First-principles data

1. TiTaO$_4$ (P2$_1$/c, #14): SevenNet-l3i5 (machine-learned potential) bulk modulus K 190 GPa
2. CrFe$_4$B$_2$Si (I4/mcm, #140): PET-OMat-S (machine-learned potential) bulk modulus K 199 GPa
3. ordered MoS$_{1.25}$Te$_{0.75}$ (Pm, #6): PET-MAD-S 1.6+D3(BJ) (machine-learned potential) bulk modulus K 45 GPa
4. TiVSi4 (F222): PET-MAD-S 1.6 (machine-learned potential) bulk modulus K 153 GPa
5. zinc-blende Sn$_{0.5}$Si$_{0.5}$: DFT (r2SCAN) bulk modulus K 64 GPa
6. AlGa2BNP3 (Pm): MACE-MPA-0 (machine-learned potential) bulk modulus K 75 GPa
7. cubic double perovskite strontium magnesium tungstate: PET-MAD-S 1.6 (machine-learned potential) bulk modulus K 139 GPa
8. ZrMoSi (Fmmm, #69): PET-OMat-S (machine-learned potential) bulk modulus K 167 GPa
9. Cu$_4$ZrPd$_3$ (Im$\bar{3}$m, #229): EAM (force field) bulk modulus K 130 GPa
10. YGe2TaO8 (I-4): SevenNet-0 (machine-learned potential) bulk modulus K 194 GPa
11. Na3LiCl4 (Pm-3m): DFT (PBEsol) bulk modulus K 28 GPa
12. Ga$_4$Al$_2$P$_3$N$_3$ (C222, #21): DFT (PBEsol) bulk modulus K 123 GPa
13. CrSi2-type niobium digermanide: PET-MAD-S 1.6 (machine-learned potential) bulk modulus K 138 GPa
14. Bi$_3$SbI$_{12}$ (R3, #146): PET-OMat-S+D3(BJ) (machine-learned potential) bulk modulus K 11 GPa
15. iron palladium (R$\bar{3}$m, #166): MEAM (force field) bulk modulus K 169 GPa
16. ordered Sc$_{0.5}$In$_{0.5}$N (Pmmn, #59): DFT (LDA) bulk modulus K 208 GPa
17. Ge5Si9 (C2): PET-MAD-S 1.6 (machine-learned potential) bulk modulus K 81 GPa
18. KNaPdH$_4$ (I$\bar{4}$m2, #119): PET-MAD-S 1.6 (machine-learned potential) bulk modulus K 19 GPa
19. Ca2PbO4 (Pbam): DFT (PBE) bulk modulus K 104 GPa
20. In3GaP4 (P-43m): PET-MAD-S 1.6+D3(BJ) (machine-learned potential) bulk modulus K 70 GPa
21. HfZrNbGeO$_8$ (P222, #16): MACE-MPA-0 (machine-learned potential) bulk modulus K 218 GPa
22. body-centered cubic gold: DFT (PBE) bulk modulus K 140 GPa [measured: Au (Fm-3m): bulk modulus = 171.7 GPa (298 K, adiabatic, from single-crystal constants)]
23. Mg$_2$AsI (R3m, #160): DFT (PBEsol) bulk modulus K 24 GPa
24. MgZn4Te5 (R3m): DFT (PBE) bulk modulus K 41 GPa
25. ordered Sn$_{0.625}$Si$_{0.375}$ (P$\bar{4}$3m, #215): PET-OMAD-S (machine-learned potential) bulk modulus K 51 GPa
26. Pb3S2Se (Immm): PET-OMAD-S (machine-learned potential) bulk modulus K 52 GPa
27. MgAl$_4$ (P$\bar{1}$, #2): DFT (PBEsol) bulk modulus K 70 GPa
28. CoCu (P6$_3$/mmc, #194): MEAM (force field) bulk modulus K 197 GPa
29. fcc nickel: MACE-MPA-0 (machine-learned potential) bulk modulus K 216 GPa [measured: bulk modulus = 177 GPa (polycrystal, 293 K, soft)]
30. Ta$_3$VZr$_4$C$_4$N$_4$ (P3m1, #156): SevenNet-l3i5 (machine-learned potential) bulk modulus K 259 GPa
31. InAl$_2$PAs$_2$ (I$\bar{4}$m2, #119): PET-MAD-S 1.6 (machine-learned potential) bulk modulus K 67 GPa
32. PdNiSi$_2$ (Pmn2$_1$, #31): DFT (PBEsol) bulk modulus K 176 GPa